Ga DB (As_2O back-bonded) near Al2O3/GaAs(001) with Ga termination, 0.5 Å into the GaAs from interface 2, the lower cation-terminated (001) face of GaAs against Al2O3, total charge 0, reaction: Ga• + HF → Ga-F + H by r²SCAN (remark: one path at one site in one model; the released atom ends up bonded, not free; the top is that of the reactants' approach, before the bond breaks; not checked against measurements) -> transition-state energy, ETS, with the bare neutral dangling bond and HF in the gas phase as the energy zero 0.12 eV
silicon dangling bond with one oxygen and two silicon neighbors close to the interface of a HfO2/SiO2 bilayer on Si(001) (model 2), 0.5 Å into the Si from interface 1, the upper (001) face of Si against SiO2, total charge 0, reaction: Si• + HF → Si-F + H by LC-ωPBE (remark: one path at one site in one model; the released atom ends up bonded, not free; an end point may not be fully relaxed; not checked against measurements) -> transition-state energy, ETS, with the bare neutral dangling bond and HF in the gas phase as the energy zero 1.12 eV, final-state energy on the reaction path, measured from the unreacted neutral dangling bond and isolated HF -2.30 eV